Calculated properties

With HSE06 on r²SCAN geometries, we obtain for the N PKA in BN (hexagonal BN structure, bonded to 3 B, 192-atom cell at 0 K, at r2SCAN+rVV10's lattice, kicked about 3° off [10-10], 57° from pointing at a bonded neighbour, on a line that passes 0.1 Å from the B atom 2.9 Å ahead, one trajectory after a recoil of 32.6 eV) (remark: not checked against measurements) a potential energy over the perfect crystal's (at the trajectory's highest frame) of 24.91 eV.
Calculations on N replacing O near the interface of SiO2 on the polar GaN surfaces (interface 1 between GaN (Ga face, (0001)) and amorphous SiO2, 1.3 Å into the SiO2, mixed site with 1 Ga and 1 Si neighbours) with r2SCAN meta-GGA (remark: one site in one model; a metastable level in HSE06; includes a wider rearrangement of the stack; the same calculation in HSE06 missed its lab check) yield a transition level above valence band of GaN (+2/+1) of 0.12 eV.
Calculations on HfO2 (polar orthorhombic Pca2₁) doped with Gd on 12.5% of the cation sublattice and charge-balanced by vacancies on 3.12% of O sites (in-plane lattice fixed to the polar phase's (111) plane at +2% biaxial strain, most stable orientation of this phase, one Hf28Gd4O62 special quasirandom structure) with HSE06 on r²SCAN+rVV10 geometries (remark: not checked against measurements) yield an energy relative to the polar Pca21 film of 0.0 meV per formula unit.
Calculations on a surface O atom (bonded to H and Si, and to Hf of the adsorbate; 0.1 Å above the adsorbate-free surface's top heavy atom) beside the adsorbed product of the step O-Hf(NEtMe)3* + HCOOH → O-Hf(NEtMe)2(O2CH)* + HNEtMe (earlier: Hf(NEtMe)4 binds at O-H and loses NEtMe as HNEtMe) on OH-terminated α-cristobalite SiO2(101) bearing 4.9 single Si–OH groups per square nanometer (adsorbed at a surface density of 0.61 × 10¹⁴ per cm²) with r²SCAN on r²SCAN+rVV10 geometries (remark: the product may have lower forms) yield a Bader charge of O (ground state) of -1.44 e and a Bader charge of O (with the core hole, counting its charge) of -0.87 e.
With transition-state theory on PBEsol with r²SCAN+rVV10's prefactor, we obtain for an In adatom on Os(0001) (remark: the same calculation in r2SCAN+rVV10 missed its lab check on barriers) a rate per path of hopping in the easiest direction (25 °C) of 4e+10 s⁻¹.
Calculations on the band of the Ga-O stretch of OH bonded to Ga and In (one mode per cell) at the reacting site before the step O-GaMe2* + H2O → O-GaMe(OH)* + CH4 (earlier: GaMe3 binds at O-H and loses Me as CH4) on a-InGaZnO4 with 6.9 surface OH sites per nm² (cell covering 1.2 square nanometres) with DFT (PBEsol) (remark: such values missed their lab check in r2SCAN+rVV10; one small patch, and a learned potential made the glass; noisy force constants; less sure, as it couples to atoms that were held) yield a harmonic wavenumber of 521 cm-1.
With DFT (PBEsol), we obtain for the band of the antisymmetric Ge-H stretch of GeH3 bonded to Si (4 modes per cell) at the reacting site after the step Ge2H6(g) → GeH3* + GeH3* (at two neighbouring top atoms (bare Si and bare Si)) on (111)-oriented silicon with hydrogen surface termination outside the reaction site (cell covering 1.2 square nanometres) (remark: the product may have lower forms) a mean length of the stretching bonds of 1.537 Å.
With r2SCAN meta-GGA, we obtain for a regular Si-Si bond with added 2 H near the interface of SiO2 on relaxed Si0.25Ge0.75(001) (0.7 Å deep in Si0.25Ge0.75, measured from interface 2) (remark: one site in one model; this method missed its lab check) a Si-H bond length (charge state 0) of 1.493 Å, a harmonic Si-H stretch wavenumber (charge state 0) of 2135 cm-1, an anharmonic Si-H stretch wavenumber (charge state 0) of 2053 cm-1, a harmonic Si-D stretch wavenumber (charge state 0) of 1536 cm-1 and an anharmonic Si-D stretch wavenumber (charge state 0) of 1493 cm-1.
With DD-r²SCAN + one-dimensional multiphonon theory with HSE06 coupling, we obtain for a scandium–vacancy defect pair (ScSi–VC) in 4H-SiC (hk configuration, C(h) and Si(k) sites, total magnetic moment 0 μ_B for q = +1 and 1 μ_B for q = 0) (remark: from an extrapolated curve; other routes probably dominate; such values missed their lab check badly, and real capture can be far faster) a direct multiphonon capture cross-section at 300 K (electron capture at charge +1) of 1.5e-20 cm².
With HSE06 hybrid DFT, we obtain for interstitial H near the interface of SiO2 on Si(111) (0.1 Å into the amorphous SiO2 from interface 1, bonded to 2 Si at charge +1, bonded to 1 Si at charge -1) (remark: one site in one model; this method missed its lab check) a transition level above valence band of Si (+1/-1) of 0.71 eV, a transition level below conduction band of Si (+1/-1) of 0.42 eV, a transition level above valence band of amorphous SiO2 (+1/-1) of 4.21 eV and a transition level below conduction band of amorphous SiO2 (+1/-1) of 3.26 eV.
Calculations on a Si adatom on Ir(110) with transition-state theory on r²SCAN+rVV10 with PBEsol's prefactor (remark: this method missed its lab check on barriers; the program warned about an electronic state; the slab's magnetism may be an artefact) yield a rate per path of hopping in the second easiest direction (25 °C) of 3.3e-07 s⁻¹, a rate per path of hopping in the second easiest direction (100 °C) of 0.0021 s⁻¹, a rate per path of hopping in the second easiest direction (250 °C) of 45 s⁻¹ and a rate per path of hopping in the second easiest direction (400 °C) of 11000 s⁻¹.
Calculations on the gas-phase ligand exchange IrCl(CO)3 + SiH(CH3)3 → IrH(CO)3 + SiCl(CH3)3 with transition-state theory with Eckart tunneling on ωB97M-V//ωB97X-D3(BJ) (remark: not checked against measurements) yield a log10 of the reaction probability per collision (100 °C, high-pressure limit) of -10.3, a log10 of the reaction probability per collision (200 °C, high-pressure limit) of -9.5, a log10 of the reaction probability per collision (300 °C, high-pressure limit) of -8.9 and a log10 of the reaction probability per collision (400 °C, high-pressure limit) of -8.5.